DFT results

crystal & space group & case & functional & remark & surface energy [J m-2] \\
\hline
fcc RuH (001) surface & - & 11.9 Å thick layer & vdW-DF3-opt2 & doubtful: it includes the strain energy of another functional's geometry & 2.01 \\
Y2SiSe & R-3m & (11-20) surface, 8.1 Å film & r²SCAN+rVV10 & - & 1.45 \\